DFT results

At the r2SCAN level, tetragonal Bi4Pd4Zr3 (space group I-42m, No. 121) (remark: signs depend on the cell's orientation) shows a d14 (SHG) of -441 pm/V.
At the r2SCAN level, AgGaTeSe (space group Cc) (remark: signs depend on the cell's orientation) shows a d32 (SHG) of 103 pm/V, a d31 (SHG) of -97.9 pm/V, a d13 (SHG) of -32.3 pm/V, a d12 (SHG) of -14.0 pm/V, a d11 (SHG) of -12.5 pm/V and a d33 (SHG) of 2.88 pm/V.
At the r2SCAN level, rhombohedral beryllium monosulfide (space group R3m, No. 160) (remark: signs depend on the cell's orientation) shows a d33 (SHG) of 3.22 pm/V, a d22 (SHG) of 1.74 pm/V and a d31 (SHG) of -1.49 pm/V.
According to r2SCAN, rhombohedral As2Se2S (space group R3m, No. 160) (remark: signs depend on the cell's orientation) has a d22 (SHG) of 290 pm/V, a d31 (SHG) of 153 pm/V and a d33 (SHG) of 140 pm/V.
At the r2SCAN level, monoclinic Ga2Bi2BaO7 (space group C2, No. 5) (remark: signs depend on the cell's orientation) shows a d22 (SHG) of -4.61 pm/V, a d16 (SHG) of 4.44 pm/V, a d23 (SHG) of -1.25 pm/V and a d14 (SHG) of -0.87 pm/V.
According to r2SCAN, MgCd2O3 (space group Cmc21) (remark: signs depend on the cell's orientation) has a d33 (SHG) of -24.6 pm/V, a d31 (SHG) of 6.40 pm/V and a d32 (SHG) of 4.33 pm/V.
According to r2SCAN, monoclinic Al2GaN3 (space group Cm, No. 8) (remark: signs depend on the cell's orientation) has a d11 (SHG) of -1.29 pm/V, a d32 (SHG) of 1.06 pm/V, a d13 (SHG) of -0.81 pm/V, a d33 (SHG) of 0.09 pm/V, a d12 (SHG) of 0.04 pm/V and a d31 (SHG) of 0.04 pm/V.
According to r2SCAN, BaAg2SiSe2S2 (space group C2) (remark: signs depend on the cell's orientation) has a d16 (SHG) of -7.79 pm/V, a d23 (SHG) of 5.23 pm/V, a d22 (SHG) of -2.95 pm/V and a d14 (SHG) of 1.80 pm/V.
According to r2SCAN, Mg3HgO4 (space group Pmn21) (remark: signs depend on the cell's orientation) has a d33 (SHG) of -8.29 pm/V, a d32 (SHG) of 1.87 pm/V and a d31 (SHG) of 1.86 pm/V.
At the r2SCAN level, cubic Sc5CuS8 (space group F-43m, No. 216) (remark: signs depend on the cell's orientation) shows a d14 (SHG) of 42.9 pm/V.
According to r2SCAN, CuBe2GaS4 (space group I-42m) (remark: signs depend on the cell's orientation) has a d14 (SHG) of 1.63 pm/V.
At the r2SCAN level, SrCaZnSbAs (space group Cmc21) (remark: signs depend on the cell's orientation) shows a d33 (SHG) of 28.1 pm/V, a d32 (SHG) of -8.61 pm/V and a d31 (SHG) of -1.28 pm/V.
At the r2SCAN level, monoclinic TeSe4 (space group Cc, No. 9) (remark: signs depend on the cell's orientation) shows a d33 (SHG) of -568 pm/V, a d13 (SHG) of 293 pm/V, a d11 (SHG) of 115 pm/V, a d12 (SHG) of 89.5 pm/V, a d31 (SHG) of -55.9 pm/V and a d32 (SHG) of -41.9 pm/V.
At the r2SCAN level, orthorhombic YBO2Se (space group Cmc2_1, No. 36) (remark: signs depend on the cell's orientation) shows a d31 (SHG) of 1.01 pm/V, a d33 (SHG) of -0.87 pm/V and a d32 (SHG) of 0.82 pm/V.
At the r2SCAN level, orthorhombic SnPtS (space group Pca2_1, No. 29) (remark: signs depend on the cell's orientation) shows a d33 (SHG) of 108 pm/V, a d32 (SHG) of -28.0 pm/V and a d31 (SHG) of -21.1 pm/V.
At the r2SCAN level, hexagonal yttrium fluoride carbonate (space group P-62m, No. 189) (remark: signs depend on the cell's orientation) shows a d11 (SHG) of 0.58 pm/V.
At the r2SCAN level, triclinic Ag2BaSiSe3S (space group P1, No. 1) (remark: signs depend on the cell's orientation) shows a d11 (SHG) of 11.1 pm/V, a d22 (SHG) of 7.31 pm/V, a d23 (SHG) of -6.37 pm/V, a d12 (SHG) of -3.27 pm/V, a d31 (SHG) of 3.23 pm/V and a d13 (SHG) of -2.58 pm/V.
According to r2SCAN, rhombohedral AlZnAsSe (space group R3m, No. 160) (remark: signs depend on the cell's orientation) has a d33 (SHG) of 29.0 pm/V, a d22 (SHG) of -20.2 pm/V and a d31 (SHG) of -16.7 pm/V.
According to r2SCAN, triclinic AlGaZnTe2Se2 (space group P1, No. 1) (remark: signs depend on the cell's orientation) has a d12 (SHG) of 4.66 pm/V, a d33 (SHG) of 2.34 pm/V, a d13 (SHG) of -2.31 pm/V and a d16 (SHG) of -1.19 pm/V.
At the r2SCAN level, monoclinic GaInTe3 (space group Cc, No. 9) (remark: signs depend on the cell's orientation) shows a d33 (SHG) of 276 pm/V, a d12 (SHG) of 121 pm/V, a d32 (SHG) of -82.3 pm/V, a d11 (SHG) of -68.8 pm/V, a d31 (SHG) of -66.6 pm/V and a d13 (SHG) of 11.9 pm/V.
At the r2SCAN level, tetragonal SnTiO4 (space group I4_1md, No. 109) (remark: signs depend on the cell's orientation) shows a d33 (SHG) of 3.53 pm/V and a d31 (SHG) of -0.54 pm/V.
According to r2SCAN, BaAg2GeSeS3 (space group P1) (remark: signs depend on the cell's orientation) has a d11 (SHG) of -13.2 pm/V, a d22 (SHG) of -9.93 pm/V, a d23 (SHG) of 9.33 pm/V, a d12 (SHG) of 5.56 pm/V, a d13 (SHG) of 4.21 pm/V and a d31 (SHG) of -4.13 pm/V.
At the r2SCAN level, orthorhombic NH4LiBeF4 (space group Pna2_1, No. 33) (remark: signs depend on the cell's orientation) shows a d33 (SHG) of 0.09 pm/V, a d31 (SHG) of 0.07 pm/V and a d32 (SHG) of 0.01 pm/V.
According to r2SCAN, triclinic Sn2B2O5 (space group P1, No. 1) (remark: signs depend on the cell's orientation) has a d14 (SHG) of 0.57 pm/V, a d32 (SHG) of 0.57 pm/V, a d23 (SHG) of -0.44 pm/V and a d31 (SHG) of 0.29 pm/V.